Compound & System & Functional & Remark & Result \\
\hline
gaseous GeCl(NMe2)2 & name: chlorobis(dimethylamido)germanium & PBE0-D3(BJ)//ωB97X-D3(BJ) & not checked against measurements & vertical IP 7.56 eV; adiabatic ionisation potential (AIP) 6.47 eV; vertical EA 1.50 eV; EA (adiabatic) 2.31 eV; anion VDE 2.66 eV \\
BaTiO₃ (perovskite) with vacancy concentrations of 1/8 V_Ti and 2/8 V_O per formula unit & lowest-energy arrangement identified, zero stress, space group Cm (No. 8) & HSE06 on r2SCAN+rVV10 geometries & not checked against measurements & theoretical band gap Eg 3.56 eV \\